Computed values

According to DFT (LDA), MgNbZnNi (space group F-43m) has a mean density of states in a window of roughly ±0.2 eV centred on EF of 0.637 states/eV per atom and an average vF of 3.180 10⁵ m/s.
At the DFT (LDA) level, ZrPtS3Te (space group P3m1) shows a mean density of states in a window of roughly ±0.2 eV centred on EF of 0.241 states/eV per atom.
According to DFT-PBEsol, Ni2PdHfGe2 (space group P4mm) (+3% biaxial strain in (001), no Poisson relaxation) has a mean density of states in a window of roughly ±0.2 eV centred on EF of 1.025 states/eV per atom, an orientationally averaged unscreened plasma frequency of 3.498 eV, a Drude ħω_p (ab-plane component) of 3.830 eV, a (ρλ)_avg over directions of 11.21 10⁻¹⁶ Ω m², a basal-plane ρλ of 9.723 10⁻¹⁶ Ω m² and a c-axis resistivity–mean free path product of 16.14 10⁻¹⁶ Ω m².
According to DFT-PBEsol, ZnCo2Zr (space group Fm-3m) has a mean density of states in a window of roughly ±0.2 eV centred on EF of 0.347 states/eV per atom and an average vF of 3.425 10⁵ m/s.
At the r2SCAN+SOC level, BaSrPdAg (space group Amm2) (+2% biaxial strain in the (001) plane, other dimensions held) shows a mean density of states in a window of roughly ±0.2 eV centred on EF of 0.507 states/eV per atom, an average vF of 4.949 10⁵ m/s, a strain energy of 5.498 meV atom⁻¹ and a mean in-plane normal stress in the tension-positive convention of 1.345 GPa.
According to DFT-PBEsol, PtSnGe (space group F-43m) has a mean density of states in a window of roughly ±0.2 eV centred on EF of 0.403 states/eV per atom, an average vF of 7.812 10⁵ m/s, a Hill shear modulus of 18.25 GPa, an aggregate Young's modulus Y (VRH) of 52.06 GPa, a second-order elastic constant C11 of 151.1 GPa and a second-order elastic constant C12 of 100.7 GPa.
According to HISS+SOC, Au2SiSb (space group R3m) (lattice parameters set to Au2GaSb values) has a mean density of states in a window of roughly ±0.2 eV centred on EF of 0.398 states/eV per atom and an average vF of 10.05 10⁵ m/s.
At the hybrid DFT (HSE06) level, PtTi (space group P2_1/m) shows a mean density of states in a window of roughly ±0.2 eV centred on EF of 0.629 states/eV per atom and an average vF of 4.211 10⁵ m/s.
At the rev-vdW-DF2 level, CaIrAl3 (space group I4mm) shows a mean density of states in a window of roughly ±0.2 eV centred on EF of 0.535 states/eV per atom.
According to HISS, tantalum diselenide (space group R-3m) ((0001)-plane biaxial strain: +3%) has a mean density of states in a window of roughly ±0.2 eV centred on EF of 0.525 states/eV per atom and an average vF of 5.479 10⁵ m/s.
At the DFT-PBEsol level, SrCa3Zn2 (space group P4/mmm) shows a mean density of states in a window of roughly ±0.2 eV centred on EF of 0.817 states/eV per atom, a Hill shear modulus of 17.15 GPa, an aggregate Young's modulus Y (VRH) of 41.71 GPa, a second-order elastic constant C11 of 52.63 GPa, a second-order elastic constant C12 of 8.16 GPa and a second-order elastic constant C13 of 13.85 GPa.
At the rev-vdW-DF2 level, Ru3WSi2 (space group P4/mmm) shows a mean density of states in a window of roughly ±0.2 eV centred on EF of 0.370 states/eV per atom.
At the DFT (r2SCAN) level, B4N2PAs (space group P3m1) (at 12 GPa) shows a mean density of states in a window of roughly ±0.2 eV centred on EF of 0.063 states/eV per atom.
At the r2SCAN+rVV10 level, Nb2PtAl3 (space group Cmmm) (+2% biaxial strain in the (001) plane) shows a mean density of states in a window of roughly ±0.2 eV centred on EF of 0.400 states/eV per atom.
According to BEEF-vdW, MoZrSe4 (space group P-6m2) (lattice parameters set to TiMoSe4 values) has a mean density of states in a window of roughly ±0.2 eV centred on EF of 0.187 states/eV per atom.
According to DFT (LDA), WC-type tantalum arsenide has a mean density of states in a window of roughly ±0.2 eV centred on EF of 0.142 states/eV per atom and an average vF of 3.828 10⁵ m/s.